Formula, Space group, System, Method, Volume [Å³ per atom]
δ-Pd₂Al₃, No. 164, -, PBEsol, 15.8
In7GaAsSb7, Cm, -, r2SCAN, 33.5
PtBi₄, No. 125, -, PBE, 28.8
Ga4TeSeS2, P3m1, -1% uniaxial strain along [1-100], PET-OMAD-S+D3(BJ) (machine-learned potential), 22.4